First-principles data

At the r2SCAN level, B$_2$Co$_2$Mg(100) (I4/mmm, tetragonal) (3.4 Å thick film) shows a surface energy of 2.55 J m⁻².
According to HSE06, CdO$_3$Sn(010) (P2$_1$/m, monoclinic) (9.8 Å thick film) has a surface energy of 1.08 J m⁻².
According to HSE06, Si$_2$Th(10-11) (P6/mmm, hexagonal) (10.7 Å thick film) (remark: doubtful: it includes the strain energy of another functional's geometry) has a surface energy of 0.95 J m⁻².
According to r2SCAN, the (11-20) surface of AgCu2 (P-3m1) (4.0 Å film) has a surface energy of 1.34 J m⁻².
According to HSE06, SbSc$_2$(101) (P4/nmm, tetragonal) (11.0 Å thick film) (remark: doubtful: it includes the strain energy of another functional's geometry) has a surface energy of 1.53 J m⁻².
At the HISS+SOC level, the (100) surface of Bi2O2Se (C2/c) (12.4 Å film) (remark: doubtful: it includes the strain energy of another functional's geometry) shows a surface energy of 0.11 J m⁻².
According to r2SCAN, LaLuO$_3$(0001) (R-3, rhombohedral) (10.2 Å thick film) has a surface energy of 1.03 J m⁻².
At the LDA level, HfMoSb$_4$(010) (Cm, monoclinic) (3.6 Å thick film) (remark: doubtful: it includes the strain energy of another functional's geometry) shows a surface energy of 1.23 J m⁻².
At the PET-OMAD-S (machine-learned potential) level, Ga$_3$Nb$_4$Ta(101) (I4/mcm, tetragonal) (11.3 Å thick film) shows a surface energy of 2.20 J m⁻².
At the PET-OMat-S (machine-learned potential) level, Al$_4$InSb$_5$(100) (I-4, tetragonal) (14.8 Å thick film) shows a surface energy of 0.76 J m⁻².
At the r2SCAN level, CoNi$_2$Te$_2$(110) (Ibam, orthorhombic) (10.3 Å thick film) shows a surface energy of 1.01 J m⁻².
According to r2SCAN, Mo$_2$Ti$_2$V(0001) (R-3m, rhombohedral) (13.5 Å thick film) has a surface energy of 2.48 J m⁻².
According to HSE06, CuInPd$_2$Sc$_4$(10-10) (R-3m, rhombohedral) (6.8 Å thick film) (remark: doubtful: it includes the strain energy of another functional's geometry) has a surface energy of 1.39 J m⁻².
At the HSE06 level, NiSc(110) (Pm-3m, cubic) (4.4 Å thick film) (remark: doubtful: it includes the strain energy of another functional's geometry) shows a surface energy of 1.28 J m⁻².
At the PBEsol level, AgBa(010) (Pnma, orthorhombic) (7.3 Å thick film) shows a surface energy of 0.53 J m⁻².
At the HSE06 level, Ba$_2$CaSr(110) (P4mm, tetragonal) (16.9 Å thick film) (remark: doubtful: it includes the strain energy of another functional's geometry) shows a surface energy of 0.37 J m⁻².
According to HSE06, BiCHf$_2$(11-20) (P6$_3$/mmc, hexagonal) (8.5 Å thick film) (remark: doubtful: it includes the strain energy of another functional's geometry) has a surface energy of 1.65 J m⁻².
According to MACE-MPA-0 (machine-learned potential), the (010) surface of bowieite (Rh$_2$S$_3$) (11.9 Å thick film) has a surface energy of 0.78 J m⁻².
According to r2SCAN, CoPt$_3$(110) (P4/mmm, tetragonal) (3.8 Å thick film) has a surface energy of 2.17 J m⁻².
According to HISS, GeSn$_4$Te$_5$(11-20) (R-3m, rhombohedral) (8.8 Å thick film) (remark: doubtful: it includes the strain energy of another functional's geometry) has a surface energy of 0.17 J m⁻².
According to r2SCAN, CoPd$_2$(100) (C2/m, monoclinic) (9.7 Å thick film) has a surface energy of 1.83 J m⁻².
At the r2SCAN level, InSr$_4$Zn(110) (P4/mmm, tetragonal) (11.2 Å thick film) shows a surface energy of 0.47 J m⁻².
At the r2SCAN level, Au$_2$GaSrZn(100) (I-4m2, tetragonal) (6.4 Å thick film) shows a surface energy of 0.88 J m⁻².
According to HSE06, Li$_2$S(010) (Pnma, orthorhombic) (5.6 Å thick film) has a surface energy of 0.58 J m⁻².
According to r2SCAN, the (10-10) surface of TiNiSi (P-62m) (20.9 Å film) has a surface energy of 2.75 J m⁻².
At the PBEsol level, Co$_2$MoSi$_3$Ti$_3$(010) (Amm2, orthorhombic) (21.5 Å thick film) shows a surface energy of 2.85 J m⁻².
At the r2SCAN level, orthorhombic BiF$_3$(100) (16.3 Å thick film) shows a surface energy of 0.57 J m⁻².
According to r2SCAN, the (110) surface of Sc3ZnAl2 (P4/mmm) (7.0 Å film) (remark: doubtful: the cells may differ in a second way, such as a distortion that only some of them made, so their differences needn't come from the stated change) has a surface energy of 1.44 J m⁻².
According to PET-MAD-S 1.6 (machine-learned potential), AlIrMgZr(110) (F-43m, cubic) (6.8 Å thick film) has a surface energy of 1.30 J m⁻².
At the PBEsol level, MnNi$_2$Zn(100) (I4/mmm, tetragonal) (7.5 Å thick film) shows a surface energy of 2.19 J m⁻².
At the MACE-MPA-0 (machine-learned potential) level, the (001) surface of CaLaAgSe3 (P21/m) (17.9 Å film) shows a surface energy of 0.33 J m⁻².
According to HISS, BiCuPtS$_3$(001) (P2$_1$2$_1$2$_1$, orthorhombic) (12.5 Å thick film) (remark: doubtful: it includes the strain energy of another functional's geometry) has a surface energy of 0.28 J m⁻².